Simulation summary

Within HSE06 hybrid DFT, Sb on Si's site next to interstitial Si in diamond cubic Si [Fd-3m] (charge 0, spin 1/2, about Cs symmetry, nucleus: Si with 4 Si at 2.33 to 2.40 Å, 3.21 Å from the atom with the most spin, mean of 2 alike) (remark: the isotropic part lacks core polarization) is found to have a Si-29 contact hyperfine constant of -23.5 MHz and a ²⁹Si dipolar hyperfine coupling T (A∥ = a_iso + 2T) of -1.12 MHz.

An O atom (bonded to 1 Ga and 2 Zn; 2.79 Å from the defect) at an O vacancy holding one H (charge +1; as H on metal; the missing O was bonded to 1 In, 1 Ga and 2 Zn; nearest metals Ga at 1.9 Å, In at 2.2 Å, Zn at 2.3 Å, Zn at 2.5 Å and Zn at 3.6 Å) in amorphous InGaZnO4 (cooled at 270 K/ps) was studied in r2SCAN meta-GGA (remark: such values missed their lab check; a learned potential made the glass; includes a lasting rearrangement of the glass; the sign means little, as η is near 1), where its C_Q (e²qQ/h) of ¹⁷O equals 5.03 MHz and its quadrupolar asymmetry equals 1.

Within LAK on r2SCAN geometries, a Ga atom (bonded to 4 O; 3.25 Å from the defect) at interstitial H (charge -1; as H on metal; nearest metals Ga at 1.5 Å, Ga at 2.0 Å, Ga at 3.2 Å, Zn at 3.3 Å and Ga at 3.6 Å) in amorphous Ga-Zn oxide (Ga:Zn = 5:1) (remark: such values missed their lab check; a learned potential made the glass; usually not the lowest form at this charge; includes a lasting rearrangement of the glass) is found to have a C_Q(⁷¹Ga) of -24.5 MHz.

A Zn atom (bonded to 4 O; 3.76 Å from the defect) at interstitial H (charge -1; as H on metal; nearest metals Zn at 1.6 Å, Zn at 1.7 Å, Zn at 2.7 Å, Zn at 2.8 Å and In at 2.8 Å) in non-crystalline In-Zn oxide of metal composition In:Zn = 1:5 was studied in LAK on r2SCAN geometries (remark: such values missed their lab check; a learned potential made the glass; usually not the lowest form at this charge), where its nuclear quadrupole coupling constant C_Q of ⁶⁷Zn equals -28.7 MHz.

the gas-phase EI fragmentation pathway CH2ClI + e⁻ → CHClI + H⁺ + 2e⁻ was studied in B2GP-PLYP-D3(BJ)//ωB97X-D3(BJ) (remark: this method's mean absolute error is over its lab check's limit), where its Eth (thermochemical, 0 K) equals 17.57 eV.

An ordered monolayer of the phosphonic acid C10H6F17O3P (R-PO(OH)2 → RPO3H* + ½ H2, R = 1H,1H,2H,2H-perfluorodecyl) on pristine (111) facet of Ag was studied in BEEF-vdW on rev-vdW-DF2 geometries (remark: not checked against measurements; a small difference, which magnifies errors), where its grafting energy per additional molecule between grafting densities of 2.32 and 2.78 nm⁻² (negative = favourable) equals -2.0 eV and its grafting energy per additional molecule between grafting densities of 2.78 and 3.47 nm⁻² (negative = favourable) equals -1.5 eV.

the reaction Rh(C2H4)2(acac)* + O* → Rh(C2H4)2* + CH3C(O)2CHC(CH3)O* on Rh(211) (acac: acetylacetonate) was studied in optB88-vdW//rev-vdW-DF2 (remark: this method puts whole depositions too far uphill; a pose with a barely broken bond is lower), where its ΔrE for separately adsorbed species equals -0.44 eV.

Within scalar-relativistic ωB97M-V, an isolated pair of neutral Li and Rh atoms (lowest electronic state found, head-on collision, by centre-of-mass energy) (remark: not checked against measurements) is found to have a r_min at 1 eV of 1.522 Å, a r_min at 3 eV of 1.353 Å, a r_min at 10 eV of 1.137 Å, a r_min at 30 eV of 0.931 Å, a r_min at 100 eV of 0.697 Å and a r_min at 300 eV of 0.4973 Å.